Simulation summary

| crystal | space group | case | theory | volume [Å³/atom] |
|---|---|---|---|---|
| Li2MgZnH6 | R3 | at 3 GPa | rev-vdW-DF2 | 8.5 |
| Li<sub>2</sub>PtO<sub>3</sub> | C2/m, monoclinic | under uniaxial strain of +2.25% in the [100] direction | PET-OMAD-S (machine-learned potential) | 9.3 |